Calculated properties

GGA-PBEsol run on ordered Si0.5Ge0.5 (P3m1, trigonal), +1.5% biaxial strain in the (0001) plane finished: strain energy per atom = 5.674 meV/atom, mean in-plane normal stress in the tension-positive convention = 2.761 GPa
GGA-PBEsol run on Cr3GaP (P-421m, tetragonal) finished: V/N = 13.3 Å^3/atom
GGA-PBE run on CoNiAl2 (P4/mmm, tetragonal), +2.4% biaxial strain in the (100) plane, other dimensions held finished: average DOS within approximately ±0.2 eV of the Fermi level = 0.580 states/eV per atom, ⟨v_F⟩ = 3.767 10⁵ m/s
GGA-PBEsol run on PbSnPF (Amm2, orthorhombic) (remark: doubtful: it includes the strain energy of another functional's geometry) finished: formation energy per atom = -0.60 eV per atom
LAK run on CuZn4O5 (I-4m2, tetragonal) finished: magnetic moment = 0.10 Bohr magnetons per atom
GGA-PBE run on magnesium zirconate (MgZrO3) (R3c, rhombohedral) (remark: doubtful) finished: computed E_g (direct) = 4.729 eV
GGA-PBE run on SnSi2O6 (C222, orthorhombic) finished: V/N = 16.6 Å^3/atom
MACE-MPA-0 (machine-learned potential) run on Fe2CoNi2 (R-3m, rhombohedral) finished: lowest zone-centre optic mode frequency (negative when imaginary) = 78.23 cm-1
GGA-PBE run on GeBiSbTe4 (I-4m2, tetragonal), at 2 GPa finished: lattice parameter along the a axis = 6.099 angstrom, unit-cell parameter c = 11.93 angstrom, D_calc = 6.838 g/cm^3, mean NN distance = 2.997 angstrom, shortest Sb–neighbor distance in the first coordination shell = 3.035 angstrom, longest Sb bond length in the first coordination shell = 3.053 angstrom
GGA-PBEsol run on phosphorus pentoxide (P2O5) (Fdd2, orthorhombic) (remark: doubtful) finished: harmonic mean of the directional hole effective masses = 5.635 m_e
DFT-LDA run on GST124 (GeSb2Te4) (I-4m2, tetragonal), at 0.5 GPa finished: V/N = 30.2 Å^3/atom
GGA-PBE run on Ga4N3As (P3m1, trigonal) finished: average DOS within approximately ±0.2 eV of the Fermi level = 0.129 states/eV per atom
r²SCAN+SOC run on IGZO (InGaZnO4) (R3m, rhombohedral), +2.4% biaxial strain in the (0001) plane finished: computed band gap = 1.54 eV [experimental value: unstrained InGaZnO4 (R-3m): band gap 3.5 eV (single crystal)]
r²SCAN run on HfAgGa2 (P4/mmm, tetragonal), +1.5% biaxial strain in the (001) plane finished: lattice parameter along the a axis = 4.238 angstrom, unit-cell parameter c = 3.869 angstrom, D_calc = 10.17 g/cm^3, mean NN distance = 2.870 angstrom, shortest Hf–neighbor distance in the first coordination shell = 2.870 angstrom, longest Hf bond length in the first coordination shell = 2.997 angstrom
GGA-PBEsol run on SnZrNb2O8 (Pmm2, orthorhombic) finished: formation energy per atom = -2.54 eV per atom
GGA-PBE run on FeSbAs (Pmn21, orthorhombic), +1% biaxial strain in the (001) plane finished: lowest zone-centre optic mode frequency (negative when imaginary) = 88.56 cm-1
mBJ run on PbGeSSe (R3m, rhombohedral) finished: harmonic mean of the directional hole effective masses = 0.121 m_e
HSE06@PBE run on germanium monoxide (GeO), two-dimensional structure finished: computed band gap = 4.15 eV
GGA-PBEsol run on InGaN2 (P-4m2), +3% uniaxial strain along [110], other dimensions held finished: strain energy per atom = 7.789 meV/atom, uniaxial stress (+ tensile, − compressive) = 6.186 GPa
GGA-PBEsol run on Mn2NiAgSb2 (R3m, rhombohedral), on the lattice of Mn2NiCuSb2 finished: magnetic moment = 1.43 Bohr magnetons per atom
revPBE run on MoReSe4 (P-6m2, hexagonal) (remark: doubtful: it includes the strain energy of another functional's geometry) finished: formation energy per atom = -0.30 eV per atom
MACE-MPA-0 (machine-learned potential) run on Mg6SeTe5 (Cmmm, orthorhombic), +2.4% biaxial strain in the (001) plane finished: strain energy per atom = 6.102 meV/atom, mean in-plane normal stress in the tension-positive convention = 1.472 GPa
GGA-PBEsol run on InSbS4 (Cmmm, orthorhombic), at 6 GPa finished: computed band gap = 0.00 eV
MS2 run on GaIn3O6 (R3) finished: computed E_g (direct) = 1.653 eV
PET-OMAD-S (machine-learned potential) run on Ge2Sb2Se5 (Cm, monoclinic) finished: V/N = 25.2 Å^3/atom
GGA-PBEsol run on VNbO4 (Cmmm, orthorhombic), spins alternating (001) planes finished: computed band gap = 0.00 eV
GGA-PBE run on Ga3PAs2 (P3m1, trigonal), +0.5% biaxial strain in the (0001) plane finished: ε_zz (z normal to the (0001) plane) = -0.204 %
PET-OMat-S (machine-learned potential) run on TiWNbC2 (R3m, rhombohedral) finished: bulk modulus B = 231 GPa
r²SCAN run on manganese nickel nitride (Mn3NiN) (Pm-3m, cubic), +1.5% uniaxial strain along [001] finished: magnetic moment = 2.01 Bohr magnetons per atom
PET-MAD-S 1.6 (machine-learned potential) run on WRu3O8 (Pmmm, orthorhombic), +1% biaxial strain in the (001) plane finished: strain energy per atom = 3.909 meV/atom, mean in-plane normal stress in the tension-positive convention = 5.754 GPa
r²SCAN run on NiAg (Cmmm) (remark: doubtful) finished: average DOS within approximately ±0.2 eV of the Fermi level = 0.878 states/eV per atom, spin polarization near the Fermi level = -60.79 %
PET-OMat-S (machine-learned potential) run on ZrVWC2 (R3m, rhombohedral), +1.2% biaxial strain in the (0001) plane finished: strain energy per atom = 4.031 meV/atom, mean in-plane normal stress in the tension-positive convention = 4.569 GPa